1. tungsten disilicide (WSi2) [I4/mmm, #139], palladium diffusing by the vacancy mechanism, replacing tungsten, with a tungsten-site vacancy as its partner: RPBE on r2SCAN geometries (remark: the same calculation in r2SCAN missed its lab check; may not be converged with the cell's size; an upper bound) activation energy of diffusion at a fixed vacancy concentration 6.04 eV